Simulation summary

r2SCAN ΔSCF on r2SCAN+rVV10 geometries run on α-cristobalite SiO2(101) slab terminated by 2.4 Me3SiO and 2.4 OH groups per nm² of surface, N atom (in a molecule with no bond to the surface; bonded to C and W; one of 2 alike) of intact adsorbed W(NtBu)2(NMe2)2, 0.61 nm⁻² coverage (remark: not checked against measurements; one of several forms of this termination) finished: core-level N 1s binding-energy shift (relative to N bonded to C and W in gaseous W(NtBu)2(NMe2)2) = -0.76 eV, initial-state part of the N 1s shift (relative to N bonded to C and W in gaseous W(NtBu)2(NMe2)2) = -0.18 eV, final-state (screening) part of the N 1s shift (relative to N bonded to C and W in gaseous W(NtBu)2(NMe2)2) = -0.58 eV
r2SCAN on HSE06 geometries run on orthorhombic Hf1 O2 in Pca21, Ti–O defect pair (Ti_Hf–O_i), charge +1, spin 1/2, about C1 symmetry, nucleus: Ti with 8 O at 1.91 to 2.70 Å, part of the defect, 2.16 Å from the atom with the most spin (remark: transition-metal guests' couplings missed their lab check; this charge is never the stable one; the electron may be partly the host's own; in a test radical the isotropic part was over 25% off the all-electron value) finished: isotropic HFCC of titanium-47 = 2.48 MHz, A_dip(⁴⁷Ti) (A∥ = A_iso + 2A_dip) = 0.25 MHz